Within HSE06 hybrid DFT, Si on Ga's site next to interstitial N in wurtzite GaN in P63mc (charge +1, spin 1/2, about Cs symmetry, nucleus: Ga with 4 N at 1.90 to 1.92 Å, 1.9 Å from the atom with the most spin, mean of 2 alike) is found to have a ⁶⁹Ga quadrupolar coupling constant CQ of 19.9 MHz, an EFG asymmetry parameter η of 0.10, a spin density integrated over the atom's Voronoi cell of -0.005 electrons, a PAW-sphere s spin population of the atom of -0.005 electrons, a net p-electron spin within the atom's projector augmented-wave sphere of -0.011 electrons and an atomic d spin population ρd (PAW sphere) of 0.006 electrons.